tetradymite-type Bi₂Te₂Se by r2SCAN+rVV10 -> Bi 6s electron count per atom (filled states) 2.0, bismuth 6s band centre (filled states only, valence band top at zero) -10.70 eV, Bi 6p electron count per atom (filled states) 2.5, Te 5s electron count per atom (filled states) 1.9, tellurium 5s band centre (filled states only, valence band top at zero) -10.71 eV, Te 5p electron count per atom (filled states) 4.3
D-type Tm₂S₃ by r2SCAN -> Tm 5d electron count per atom (filled states) 1.8, S 3p electron count per atom (filled states) 4.7, sulfur 3p band centre (filled states only, valence band top at zero) -2.27 eV
GaPbBrCl₄ in C2/m by r2SCAN+rVV10 -> Pb 6s electron count per atom (filled states) 2.0, lead 6s band centre (filled states only, valence band top at zero) -5.96 eV, Pb 6p electron count per atom (filled states) 1.3, Ga 4s electron count per atom (filled states) 0.8, gallium 4s band centre (filled states only, valence band top at zero) -8.41 eV, Ga 4p electron count per atom (filled states) 1.5
Ru₂PuYb in R3̄m by r2SCAN -> first-neighbor distance r(Pu–Ru) 2.40 angstrom, first-neighbor distance r(Yb–Ru) 2.95 angstrom
Li2Mg2US6 in C2/m by r2SCAN -> electron DOS effective mass 33 mₑ, Nc at room temperature 4.8e+21 per cm³, gap to the next-higher conduction band 0.25 eV, hole effective mass 1.1 mₑ, mdh* 1.5 mₑ, 300 K effective density of valence-band states NV 4.8e+19 per cm³
Ni₉BaAs₅ in P6₃/mmc by r2SCAN (remark: metallic, and in good metals electrons carry most of the heat) -> ratio of bulk modulus to shear modulus 2.43, vl 5.33 km s⁻¹, transverse wave speed cT 2.75 km s⁻¹, average elastic wave velocity vm 3.08 km s⁻¹, TD 376 K, amorphous limit of the lattice thermal conductivity 1.0 W/(m K)
CdTbRbBr₆ in P3̄1c by r2SCAN+rVV10 -> m* of holes parallel to the (001) plane 5.0 mₑ, effective mass of holes in the c direction 24 mₑ
CeCm₅N₆ in C2/m by r2SCAN -> average volume per atom 15.9 A^3/atom